Task: estimate the HSE06-D3(BJ)//r²SCAN+rVV10 result for the etch step (*O)2(*SiH)SiH + F2(g) → (*O)2SiHF + *SiHF (F2 breaking the Si-Si dimer bond; O inserted in two of its back bonds) on Si(100)-(2×1):H with one H on each dimer atom (1.18 nm² cell) (remark: not checked against measurements).
Answer: reaction energy from the separated reactants to the product -8.51 eV and ΔE (separated reactants → product, best site) -8.57 eV